{"compound": "monoclinic W6ZrB7", "space_group": "C2/c", "system": "distant pair", "method": "r²SCAN", "closest separation of the Zr atom pair [angstrom]": 4.398}
{"compound": "ZrV7C4S4", "space_group": "P-3m1", "system": "middle pair", "method": "r²SCAN", "closest separation of the Zr atom pair [angstrom]": 4.391}